Simulation summary

At the GGA-PBE level, L12 NiPt3 (space group Pm-3m, no. 221) (-0.5% biaxial strain parallel to (001)) shows a crystal density of 18.40 g/cm^3, a ⟨d_NN⟩ of 2.729 Å, a smallest first-neighbour distance of nickel of 2.729 Å, a longest Ni bond length in the first coordination shell of 2.744 Å and a lattice strain Δd/d_0 of the (001) planes of 0.600 %.
At the GGA-PBE level, LuO3Sc (space group C2/m, no. 12) shows a crystal density of 6.732 g/cm^3, a ⟨d_NN⟩ of 2.080 Å, a length of lattice vector a of 12.09 Å, a b lattice parameter of 3.260 Å, a lattice parameter c of 6.990 Å and a conventional unit cell angle β of 106.3 deg.